With PBE, we obtain for a neutral V_Ti center in ordered Zr₀.₅Ti₀.₅O₂ (Pmc2₁) (24-atom supercell) (remark: doubtful: the moment doesn't fit the electron count, so bands are partly filled on this k-mesh) a net spin magnetic moment per cell of 2.494 μB and a highest spin magnetic moment among all atomic sites of 0.714 μB.
Calculations on a neutral V_C center in Zr₄Al₂CO (P3̄m1) (32-atom supercell) with PBEsol yield a mean outward NN displacement Δr around the defect of 0.062 angstrom and a max. displacement of host atoms of 0.062 angstrom.
With SevenNet-l3i5 (machine-learned potential), we obtain for the (100) surface of IrPdGe (P4/nmm) (3.8 Å film) a surface energy σ of 1.3 J/m².
Calculations on a neutral V_As center in ordered AlAs₀.₅Sb₀.₅ (P4̄m2) (32-atom supercell) with PBE (remark: doubtful) yield a net spin magnetic moment per cell of 0.251 μB and a highest spin magnetic moment among all atomic sites of 0.028 μB.
Calculations on Na4Mg4SbP3 (Cm) with PBEsol yield a volume of 26 Å³ per atom.
With r2SCAN, we obtain for a neutral V_Sb center in rock-salt lanthanum antimonide (Fm3̄m) (32-atom supercell) an average DOS within approximately ±0.4 eV of the Fermi level of 0.293 states/eV per atom.
With HSE06@PBE, we obtain for ZrSiO₄ (zirconium silicate) (F4̄3m) a calculated width of the largest electronic gap close to E_F of 6.449 eV and a calculated E_LUMO − E_HOMO of 6.449 eV. As measured, ZrSiO4 (body-centred tetragonal, I41/amd) has a band gap of 6.5 eV (approximate experimental value).
Calculations on MnSn2 (I4/mcm) with r2SCAN yield an average DOS within approximately ±0.2 eV of the Fermi level of 0.456 states/eV per atom, a spin polarisation of the electronic states near the Fermi level of -14.22 % and a highest spin magnetic moment among all atomic sites of 2.884 μB. Experiment gives it an ordered moment of 2.33 μB (tetragonal, for Mn, 4.2 K).
With SevenNet-0 (machine-learned potential), we obtain for Sn substituting for In in Hf3InN4 (Pm-3m) (1 in 4) a substitution energy of 0.8 eV.
With PET-OMat-S (machine-learned potential), we obtain for NaCuAs(112̄0) surface (P6₃/mmc) (4.1 Å thick film) a surface energy σ of 0.6 J/m².
With PBEsol, we obtain for the (010) surface of GeSc2SeTe3 (Imm2) (8.8 Å film) (remark: doubtful: it includes the strain energy of another functional's geometry) a surface energy σ of 0.4 J/m².
With PET-OMat-S (machine-learned potential), we obtain for a neutral V_Si center in ordered Ge₀.₇₅Si₀.₂₅ (C2/m) (+0.8% equibiaxial strain in (100) ∥ cubic {111}, supercell size: 32 atoms, μ at the Si-rich limit) a defect formation energy of 2.5 eV.
With PBE, we obtain for ordered Na₀.₅Li₀.₅Ta₀.₅Nb₀.₅O₃ (R3) (remark: doubtful: it includes the strain energy of another functional's geometry) a heat of formation of -2.6 eV/atom.
Calculations on chalcopyrite lithium indium telluride(110) surface (I4̄2d) (6.9 Å thick film) with MACE-MPA-0+D3(BJ) (machine-learned potential) yield a surface energy σ of 0.5 J/m².
Calculations on a neutral Mg vacancy (site 6 of 8) in MgS (P3m1) (64-atom cell, Mg-rich) with SevenNet-0 (machine-learned potential) yield a defect formation energy of 5.2 eV.
Calculations on a neutral Ge vacancy (next to 3 Ge and 1 Sn) in SnSiGe2 (P3m1) (36-atom cell, from the pure elements) with PBEsol yield a defect formation energy of 2.1 eV.